Calculated properties

## O_i point defect near the interface of a-Al2O3 on a-In3GaZn2O8, host a-Al2O3, depth from interface 1: 1.3 Å, bonded neighbors: 2 O at q = +2, 3 Al at q = -2
TASK results
remark: one site in one model; a metastable level in HSE06; the glass itself may hold the carrier; the defect moves or rebonds away from this site; its depth differs with its charge; the same calculation in HSE06 missed its lab check
E_t − E_v (-1/-2), a-In3GaZn2O8: 0.41 eV

## substitutional Zn on an Hf site near the amorphous HfO2/amorphous In3GaZn2O8 interface, distance to interface 2 = 5.8 Å, in a-HfO2, O coordination number 6
TASK results
remark: one site in one model; a metastable level in HSE06; involves a charge at which the stack's own anions bond to each other; the same calculation in HSE06 missed its lab check
E_t − E_v (0/-1), a-In3GaZn2O8: 0.30 eV